compound & space group & system & functional & result \\
\hline
In2GaBSb4 & Pmm2 & Cd substituting for In, 1 in 8 & DFT-HSE06 & density of states N(E) averaged over approximately E$_{F}$ ± 0.4 eV 0.166 states/eV per atom \\
Sc$_{4}$TiSb$_{5}$ & - & (001)-oriented slab, film thickness ~14 Å, {100}-oriented with respect to the parent cubic axes & DFT-HSE06 & work function φ 4.14 eV \\